First-principles data

diffusion of chlorine along the Σ3 (111)[1-10] symmetrical tilt grain boundary in body-centered cubic tungsten
functional: DFT-PBEsol
remark: the same calculation in r2SCAN missed its lab check
segregation energy from its most stable site in bulk W (negative if bound): -2.16 eV